| Crystal | Case | Method | Remark | Nearest-neighbour distance from the molecule's O to surface Ti [Å] | Elevation of the precursor's Ru above the highest non-hydrogen atom of the undisturbed layer [Å] | net Bader charge of the adsorbed molecule [e] |
|---|---|---|---|---|---|---|
| clean (100)-oriented TiN surface | tricarbonyl(trimethylenemethane)ruthenium adsorbed on a full inhibitor layer of trimethoxy(phenyl)silane (bound by SiPh(OMe)3 → SiC8H11O2* + CH3O*; 1.1 per nm²), less one molecule per cell,, 1.78 nm² cell | r2SCAN+rVV10 | its electronic state is in doubt | 2.42 | 0.9 | -0.15 |